Computed values

amorphous AlN on GaSb
functional: dielectric-dependent PBE0
remark: a learned potential made the glass; this method failed its lab check
computed band-gap energy of the gate insulator: 3.638 eV

interfacial Sc_W in WSi2(110)/Si(001), 1.12×10¹⁴ atoms/cm²
functional: r²SCAN
remark: another sort of site lies lower; a lone dopant may differ; an idealized interface; this method failed its lab check
electron Schottky barrier height: 0.61 eV
p-type Schottky barrier height: 0.17 eV

crystalline W3VN4–Al2O3 interface, with 7 interfacial O atoms per nm²
functional: r2SCAN with HSE06 band edges
remark: a learned potential made the glass; doubtful
barrier height ΦBp: 2.455 eV

Mo3Os/Ge (111)
functional: r2SCAN with HSE06 band edges
remark: this method failed its lab check
barrier height ΦBn: 0.62 eV
barrier height ΦBp: 0.03 eV